DFT results

## Pr2Ge2O7 (space group Fd-3m, cubic)
DD-r2SCANH results
remark: 4f levels left out
computed VBM–CBM gap: 5.09 eV